According to SevenNet-l3i5 (machine-learned potential), K2Ag2ThS4 (C2/m) has a volume per atom of 26 Å3/atom. According to GFN1-xTB (tight binding), ordered Si0.5Ge0.5 (Imm2) (-2.4% biaxial strain parallel to (001), zero out-of-plane strain) has a calculated band gap E_g of 0.0 eV. In the lab, Si0.5Ge0.5 (alloy, amorphous) shows an optical gap of 1.43 eV (film, hydrogenated a-Si,Ge:H, about 50 at.% Ge, magnetron sputtered, Tauc plot).